[CCSD(T)//ωB97X-D3(BJ)] gas-phase ion-pair formation e⁻ + i-C4H10 → iBu⁺ (rearranged) + H⁻ + e⁻, parent molecule: isobutane (remark: not checked against measurements): 0 K thermochemical threshold energy = 10.18 eV
[r2SCAN-D4//ωB97X-D3(BJ)] the gas-phase dissociative electron attachment e⁻ + CF2CFCF2 → CF2CFCF + F⁻, parent molecule: pentafluoroallyl radical (remark: not checked against measurements): 0 K thermochemical threshold energy = 1.35 eV
[ωB97M-V//ωB97X-D3(BJ)] gas-phase dissociative ionization e⁻ + SiMe4 → SiMe3 + CH3⁺ + 2 e⁻ (remark: not checked against measurements): 0 K thermochemical threshold energy = 13.76 eV
[B2GP-PLYP-D3(BJ)//ωB97X-D3(BJ)] the gas-phase dissociative ionization e⁻ + GeOCl → GeO + Cl⁺ + 2 e⁻ (remark: not checked against measurements): 0 K thermochemical threshold energy = 13.99 eV
[B2GP-PLYP-D3(BJ)//ωB97X-D3(BJ)] electron-impact ion-pair formation from gas-phase NbCl5 giving NbCl4⁺ and Cl⁻ (remark: not checked against measurements): 0 K thermochemical threshold energy = 7.12 eV
[r2SCAN-D4//ωB97X-D3(BJ)] gas-phase dissociative ionization e⁻ + Htriaz → (CH3)2CHNNNH⁺ + iPr + 2 e⁻, parent molecule: 1,3-diisopropyltriazene: 0 K thermochemical threshold energy = 9.80 eV
[B2GP-PLYP-D3(BJ)//ωB97X-D3(BJ)] gas-phase dissociative ionization e⁻ + La(vinyl)Cl2 → La(vinyl)Cl + Cl⁺ + 2 e⁻ (remark: not checked against measurements): 0 K thermochemical threshold energy = 18.23 eV
[CCSD(T)//ωB97X-D3(BJ)] gas-phase dissociative ionization e⁻ + AsH2(OSiMe3) → AsH(OSiMe3) + H⁺ + 2 e⁻ (remark: not checked against measurements): 0 K thermochemical threshold energy = 16.53 eV
[ωB97M-V//ωB97X-D3(BJ)] gas-phase dissociative ionization e⁻ + VO(OMe) → VO⁺ + OCH3 + 2 e⁻ (remark: not checked against measurements): 0 K thermochemical threshold energy = 11.22 eV
[B2GP-PLYP-D3(BJ)//ωB97X-D3(BJ)] the gas-phase dissociative electron attachment e⁻ + GaMe2(NC4H8) → GaMe2 + NC4H8⁻, ligand: pyrrolidino (remark: not checked against measurements): 0 K thermochemical threshold energy = 2.92 eV
[ωB97M-V//ωB97X-D3(BJ)] the gas-phase dissociative electron attachment e⁻ + SnMe3Et → SnMe2Et + CH3⁻ (remark: not checked against measurements): 0 K thermochemical threshold energy = 2.93 eV
[PBE0-D3(BJ)//ωB97X-D3(BJ)] the gas-phase ion-pair formation e⁻ + NbOBr2 → NbBr2⁺ + O⁻ + e⁻ (remark: not checked against measurements): 0 K thermochemical threshold energy = 13.64 eV
[CCSD(T)//ωB97X-D3(BJ)] the gas-phase dissociative electron attachment e⁻ + NbMe4 → NbMe3 + CH3⁻ (remark: not checked against measurements): 0 K thermochemical threshold energy = 2.83 eV
[B2GP-PLYP-D3(BJ)//ωB97X-D3(BJ)] gas-phase dissociative electron attachment e⁻ + TaF5(NMe3) → TaF4(NMe3)⁻ (as loosely held pieces) + F (remark: not checked against measurements): 0 K thermochemical threshold energy = 5.48 eV
[CCSD(T)//ωB97X-D3(BJ)] gas-phase ion-pair formation e⁻ + ZrMe(OMe) → ZrMe⁺ + OCH3⁻ + e⁻ (remark: not checked against measurements; a ground state's spin is unsure): 0 K thermochemical threshold energy = 9.72 eV
[ωB97M-V//ωB97X-D3(BJ)] the gas-phase dissociative ionization e⁻ + InCl3(AsH3) → InCl2(AsH3) + Cl⁺ + 2 e⁻ (remark: not checked against measurements): 0 K thermochemical threshold energy = 16.90 eV
[CCSD(T)//ωB97X-D3(BJ)] reaction SiH3(NiPr2)(g) + e⁻ → SiH3(g) + NiPr2⁻(g) (remark: not checked against measurements): 0 K thermochemical threshold energy = 2.94 eV
[r2SCAN-D4//ωB97X-D3(BJ)] dissociative electron ionisation of isolated BCl(AsH3) (products: BCl, AsH3⁺, 2 e⁻) (remark: not checked against measurements; the neutral has a lower form): 0 K thermochemical threshold energy = 9.80 eV
[r2SCAN-D4//ωB97X-D3(BJ)] the gas-phase dissociative ionization e⁻ + 1,3-C4H6 → CH2CHCHCH⁺ (rearranged) + H + 2 e⁻, parent molecule: 1,3-butadiene: 0 K thermochemical threshold energy = 11.60 eV
[ωB97M-V//ωB97X-D3(BJ)] electron-impact ion-pair formation from gas-phase MoOCl2 giving MoCl2⁺ and O⁻ (remark: not checked against measurements): 0 K thermochemical threshold energy = 13.74 eV
[ωB97M-V//ωB97X-D3(BJ)] ZnH⁻ + Cl dissociation channel of electron attachment to an isolated ZnHCl molecule (remark: not checked against measurements): 0 K thermochemical threshold energy = 3.82 eV
[B2GP-PLYP-D3(BJ)//ωB97X-D3(BJ)] the gas-phase dissociative ionization e⁻ + InMe2(OSiMe3) → InMe2⁺ + OSiMe3 + 2 e⁻ (remark: not checked against measurements): 0 K thermochemical threshold energy = 10.10 eV
[ωB97M-V//ωB97X-D3(BJ)] the gas-phase dissociative ionization e⁻ + Si(NH2)(OMe) → Si(NH2) + OCH3⁺ (rearranged) + 2 e⁻ (remark: not checked against measurements): 0 K thermochemical threshold energy = 11.80 eV
[PBE0-D3(BJ)//ωB97X-D3(BJ)] electron-attachment-induced cleavage of vapor-phase ZnCl(OH) into neutral Zn(OH) and the atomic chlorine anion (remark: not checked against measurements): 0 K thermochemical threshold energy = 0.90 eV
[B2GP-PLYP-D3(BJ)//ωB97X-D3(BJ)] gas-phase dissociative ionization e⁻ + SiHMeCl → SiHCl + CH3⁺ + 2 e⁻ (remark: not checked against measurements): 0 K thermochemical threshold energy = 12.24 eV
[CCSD(T)//ωB97X-D3(BJ)] the gas-phase dissociative ionization e⁻ + SiH2MeCl → SiH2Cl + CH3⁺ + 2 e⁻ (remark: not checked against measurements): 0 K thermochemical threshold energy = 13.68 eV
[ωB97M-V//ωB97X-D3(BJ)] IrClBr2⁺ formation from gas-phase IrCl2Br2 (e⁻ + IrCl2Br2 → IrClBr2⁺ + Cl + 2e⁻) (remark: not checked against measurements; a ground state's spin is unsure): 0 K thermochemical threshold energy = 11.61 eV
[B2GP-PLYP-D3(BJ)//ωB97X-D3(BJ)] reaction CaI(g) + e⁻ → Ca⁺(g) + I⁻(g) + e⁻ (remark: not checked against measurements): 0 K thermochemical threshold energy = 5.96 eV
[B2GP-PLYP-D3(BJ)//ωB97X-D3(BJ)] gas-phase ion-pair formation e⁻ + c-C5F10 → C5F9⁺ (SMILES F[C]1C(F)(F)C(F)(F)C(F)(F)C1(F)F) + F⁻ + e⁻, parent molecule: decafluorocyclopentane (remark: not checked against measurements): 0 K thermochemical threshold energy = 11.45 eV
[B2GP-PLYP-D3(BJ)//ωB97X-D3(BJ)] the gas-phase dissociative electron attachment e⁻ + CoH(CO)3 → CoH(CO)2⁻ + CO (remark: not checked against measurements; the double hybrid and the other functionals disagree; spin-contaminated): 0 K thermochemical threshold energy = 2.08 eV
[r2SCAN-D4//ωB97X-D3(BJ)] CF3⁻ + Al DEA channel of gaseous Al(CF3) (remark: not checked against measurements): 0 K thermochemical threshold energy = 1.27 eV
[ωB97M-V//ωB97X-D3(BJ)] TiF⁺ formation from gas-phase TiHF (e⁻ + TiHF → TiF⁺ + H + 2e⁻) (remark: not checked against measurements): 0 K thermochemical threshold energy = 9.68 eV